Simulation summary

According to HSE06 hybrid DFT, Be on Ga's site next to a vacancy of As in zinc-blende GaAs (space group F-43m) (charge +1, spin 1/2, about Cs symmetry, nucleus: As with 4 Ga at 2.45 to 2.47 Å, 2.46 Å from the atom with the most spin, mean of 2 alike) (remark: this charge is never the stable one; the isotropic part lacks core polarization; in a test radical the isotropic part was over 25% off the all-electron value) has an isotropic part of the ⁷⁵As hyperfine interaction of 31.5 MHz and a ⁷⁵As anisotropic HFCC (A∥ − A_iso)/2 of 12.6 MHz.
At the r²SCAN on HSE06 geometries level, a hydrogen–arsenic defect pair (H_i–As_Ge) in rutile GeO2 (charge +1, spin 1/2, about C1 symmetry, nucleus: As with 6 O at 1.80 to 2.21 Å, part of the defect and with the most spin) (remark: this charge is never the stable one; the isotropic part lacks core polarization; in a test radical the isotropic part was over 25% off the all-electron value) shows an isotropic part of the ⁷⁵As hyperfine interaction of 7024 MHz and a ⁷⁵As anisotropic HFCC (A∥ − A_iso)/2 of 34.8 MHz.
According to r²SCAN on HSE06 geometries, a magnesium–arsenic defect pair (MgGa–AsN) in wurtzite GaN (space group P6_3mc) (charge 0, spin 1/2, about C3v symmetry, nucleus: As with 3 Ga at 2.28 to 2.29 Å and 1 Mg at 2.52 Å, part of the defect and with the most spin) (remark: the isotropic part lacks core polarization; in a test radical the isotropic part was over 25% off the all-electron value) has an isotropic part of the ⁷⁵As hyperfine interaction of 109 MHz and a ⁷⁵As anisotropic HFCC (A∥ − A_iso)/2 of 193 MHz.